We ran N12 on the point defect P(O) (site 3 of 4) in orthorhombic LiHZnCO4 (#31) (sublattice concentration 1/16) and found that its computed widest gap near the Fermi level is 2.496 eV and its computed gap between filled and empty levels is 0.410 eV.
When the (100) facet of orthorhombic AlGa2P2Sb (#44) (8.0 Å thick) is calculated with r²SCAN, the electron affinity is 4.0 eV.
We ran HSE on the (101) facet of tetragonal Tl2SeCl2Br4 (#87) (11.6 Å thick) and found that its ionization energy is 7.1 eV.
When trigonal Pt3Ti2ZrSi3 (#156) is calculated with SevenNet-0 (machine-learned potential), the lowest optical phonon at the zone centre (negative if imaginary) is 37.38 cm⁻¹.
We ran r²SCAN on monoclinic ZnAgPS2O2 (#5) and found that its volume is 18 Å³ per atom.
We ran r²SCAN on the point defect V(Ag)^× in monoclinic Au2AgCsSe2 (#12) (pure-element reservoirs, 36-atom supercell) and found that its formation energy is 1.0 eV.
We ran HSE12 on the (100) facet of monoclinic SrSeO3 (#11) (8.4 Å thick) and found that its computed band gap is 5.7 eV.
We ran GGA-PBEsol on ZrOsFeSn (P-43m) and found that its density of states within about 0.4 eV of the Fermi level is 0.370 states/eV per atom.